At the r2SCAN+rVV10 level, the reaction Si-H* + ZrCl4 → Si-ZrCl3* + HCl (ligand exchange on a hydrogen-ended surface) on H:Si₀.₅Ge₀.₅(100)-2×1 (two H per dimer, one on each atom) (cell cross-section 1.22 nm² parallel to the surface) (remark: one random arrangement of the alloy) shows a bond distance of the new Zr-Si bond in the product state of 2.67 Å.